A 2D slab of Bi2 In2 Sb2 Te9 [C2/m, no. 12] (1L) was studied in r²SCAN+D3(BJ), where its formation enthalpy equals -0.20 eV atom⁻¹.
Within PET-OMat-S (machine-learned potential), Cu16 Ga4 Gd3 Sc1 [P$\bar{4}$3m, no. 215] is found to have a formation enthalpy of -0.25 eV atom⁻¹.
Ga1 In4 Te5 [Immm, no. 71] was studied in GGA-PBEsol, where its formation enthalpy equals -0.27 eV atom⁻¹.
Within optB88-vdW, Pb1 Se2 Sn1 [R$\bar{3}$m, no. 166] (remark: doubtful: it includes the strain energy of another functional's geometry) is found to have a formation enthalpy of -0.54 eV atom⁻¹.
Al1 B1 Ga1 In3 P6 [Cm, no. 8] was studied in r²SCAN, where its formation enthalpy equals -0.32 eV atom⁻¹.
Co3 Ni1 Si4 Yb2 [C222, no. 21] was studied in MACE-MPA-0 (machine-learned potential), where its formation enthalpy equals -0.70 eV atom⁻¹.
Within optB88-vdW, RbNaMg2P2 [P4mm] is found to have a formation enthalpy of -0.71 eV atom⁻¹.
Within HSE, Ir6 Nb1 V1 [P$\bar{6}$m2, no. 187] is found to have a formation enthalpy of -0.68 eV atom⁻¹.
Nb1 P4 [C2/c, no. 15] was studied in GGA-PBEsol, where its formation enthalpy equals -0.43 eV atom⁻¹.
Within r²SCAN, Br5 Cl1 Pd1 Tl2 [I4mm, no. 107] is found to have a formation enthalpy of -0.81 eV atom⁻¹.
Ag3 Ba2 Pd1 Zn4 [C222, no. 21] was studied in HSE, where its formation enthalpy equals -0.28 eV atom⁻¹.
Within MACE-MPA-0 (machine-learned potential), S3 V1 [P$\bar{1}$, no. 2] (remark: doubtful: it includes the strain energy of another functional's geometry) is found to have a formation enthalpy of -0.58 eV atom⁻¹.
Within GGA-PBEsol, Au1 In3 Zr4 [P4/mmm, no. 123] is found to have a formation enthalpy of -0.44 eV atom⁻¹.
Nb1 Rh1 Ru1 Sc1 [F$\bar{4}$3m, no. 216] was studied in SevenNet-0 (machine-learned potential), where its formation enthalpy equals -0.60 eV atom⁻¹.
Ge1 Ni3 Pd1 Si1 [P3m1, no. 156] was studied in r²SCAN-L (remark: doubtful: it includes the strain energy of another functional's geometry), where its formation enthalpy equals -0.31 eV atom⁻¹.
CaZrO3 [R-3] was studied in SevenNet-0 (machine-learned potential), where its formation enthalpy equals -3.28 eV atom⁻¹. When CaZrO3 (Pnma) is measured, the formation enthalpy is -1765.2 kJ/mol (298 K).
Within GGA-PBEsol, ZrTi2Te4 [C2/m] is found to have a formation enthalpy of -0.81 eV atom⁻¹.
Within MACE-MPA-0 (machine-learned potential), Ag3 Ba1 O6 Sr2 [C2/m, no. 12] is found to have a formation enthalpy of -1.57 eV atom⁻¹.
Within r²SCAN, Co2 N2 Sr1 [I4/mcm, no. 140] is found to have a formation enthalpy of -0.36 eV atom⁻¹.
Within HSE, bowieite (Rh$_{2}$S$_{3}$) (remark: doubtful: it includes the strain energy of another functional's geometry) is found to have a formation enthalpy of -0.71 eV atom⁻¹. Measurements on Rh2S3 (Pbcn) find a formation enthalpy of -262.8 kJ/mol (298 K).
La2 Ni1 [C2/m, no. 12] was studied in PET-OMat-S (machine-learned potential), where its formation enthalpy equals -0.23 eV atom⁻¹.
Within HSE, Ba1 In2 Ir1 Pd1 [P4/nmm, no. 129] (remark: doubtful: it includes the strain energy of another functional's geometry) is found to have a formation enthalpy of -0.52 eV atom⁻¹.
Cd2 Pb4 S3 Se3 [C2/m, no. 12] was studied in PET-OMat-S (machine-learned potential), where its formation enthalpy equals -0.52 eV atom⁻¹.
Ca2ScTaO6 [Fm-3m] was studied in MACE-MPA-0 (machine-learned potential), where its formation enthalpy equals -3.24 eV atom⁻¹.